First-principles data

Formula & System & Theory & Remark & Schottky barrier for electrons Φ_Bn (P away from the contact) [eV] & Electron barrier Φ_e at the interface with positive bound polarization charge [eV] & E_F − E_V at the interface that the polarisation points away from [eV] & Hole barrier Φ_h at the interface with positive bound polarization charge [eV] \\
\hline
short-circuited metal-ferroelectric-metal stack of orthorhombic Pca2_1 Hf0.5Zr0.5O2(001) with SrO-terminated SrVO3(001) on both sides & 8 cation planes thick, ordered alloy, cubic perovskite SrVO3 strained to fit the film, abrupt single-domain model, polarization counted from cubic fluorite & r2SCAN+rVV10 & the same calculation in HSE06 missed its lab check; the electrode is strained by up to 6.8%; sensitive to spin & 1.54 & 2.27 & 3.08 & 2.34 \\
shorted capacitor of polar (Pca21) Hf0.5Zr0.5O2 (001) on Ti-ended TiN(111) and under Ta(110) & 8 cation planes thick, ordered alloy, rock-salt TiN and bcc Ta strained to fit the film, abrupt single-domain model, polarization counted from cubic fluorite, polarized toward the top interface & RPBE on r2SCAN+rVV10 geometries & the same calculation in HSE06 missed its lab check & 0.87 & 1.53 & 3.30 & 2.64 \\
wurtzite AlN(0001) film sandwiched between two Pt(111) electrodes under short-circuit boundary conditions & 8 cation planes thick, fcc Pt strained to fit the film, abrupt single-domain model, with 1/3 N removed for each outermost cation at its top interface, polarized away from the top interface & RPBE on r2SCAN+rVV10 geometries & the same calculation in HSE06 missed its lab check; an electrode reconstructed & 2.50 & 2.98 & 1.85 & 1.37 \\
shorted metal-ferroelectric-metal structure of Pca2_1 ZrO2(001) with Mo(110) as top and bottom electrodes & 8 cation planes thick, bcc Mo strained to fit the film, abrupt single-domain model, polarization counted from cubic fluorite, with 1/2 O added and 1/2 H added for each outermost cation at its top interface, polarized away from the top interface & TASK on r2SCAN+rVV10 geometries & the same calculation in HSE06 missed its lab check & 1.55 & 1.66 & 3.56 & 3.45 \\
a shorted capacitor of tetragonal (P4mm) BaTiO3 (001) on SrO-ended SrRuO3(001) and under Ir(001) & 17 cation planes thick, ending in TiO2, cubic perovskite SrRuO3 and fcc Ir strained to fit the film, abrupt single-domain model, polarized away from the top interface & RPBE on r2SCAN+rVV10 geometries & the same calculation in HSE06 missed its lab check; sensitive to spin; a band edge is near the Fermi level in r2SCAN+rVV10, so carriers may spill into the film & 0.34 & 0.04 & 1.56 & 1.86 \\
w-GaN(0001) capacitor with IrO2-terminated SrIrO3(001) electrodes under short-circuit boundary conditions & film of 8 cation planes, electrodes of cubic perovskite SrIrO3 strained to match it, single polarization domain & r2SCAN+rVV10 & the same calculation in HSE06 missed its lab check; an electrode reconstructed; an interface reacted; sensitive to spin; in GaN, electron barriers came out too high and hole barriers too low & 1.28 & 1.10 & 1.04 & 1.22 \\
short-circuited Pt(111)/Hf0.5Zr0.5O2(111)/Pt(111) capacitor with the film in the ferroelectric Pca2_1 phase & 6 cation planes thick, ordered alloy, fcc Pt strained to fit the film, abrupt single-domain model, polarization counted from cubic fluorite, with La in place of all the outermost cations and 1/2 O removed for each outermost cation at its top interface, polarized toward the top interface & LDA on r2SCAN+rVV10 geometries & the same calculation in HSE06 missed its lab check; an electrode reconstructed & 2.08 & 2.59 & 1.85 & 1.34 \\
shorted metal-ferroelectric-metal structure of Pca2_1 HfO2(001) with W(110) as top and bottom electrodes & 8 cation planes thick, bcc W strained to fit the film, abrupt single-domain model, polarization counted from cubic fluorite, with 1 O added for each outermost cation at its top interface, polarized away from the top interface & r2SCAN+rVV10 & the same calculation in HSE06 missed its lab check & 2.14 & 2.33 & 2.83 & 2.64 \\
a shorted capacitor of wurtzite GaN (0001) between NiO2-ended LaNiO3(001) electrodes & 8 cation planes thick, cubic perovskite LaNiO3 strained to fit the film, single domain & PBEsol with a finer k-mesh on r2SCAN+rVV10 geometries & the same calculation in HSE06 missed its lab check; an electrode reconstructed; an interface reacted; sensitive to spin; in GaN, electron barriers came out too high and hole barriers too low & 0.93 & 0.87 & 0.99 & 1.05 \\
shorted metal-ferroelectric-metal structure of Pca2_1 Hf0.5Zr0.5O2(001) with Mo(110) as top and bottom electrodes & 8 cation planes thick, ordered alloy, bcc Mo strained to fit the film, abrupt single-domain model, polarization counted from cubic fluorite, with Zr in place of all the outermost cations at its top interface, polarized away from the top interface & HSE06 band edges on the r2SCAN+rVV10 line-up & this method missed its lab check & 2.23 & 1.92 & 3.53 & 3.84 \\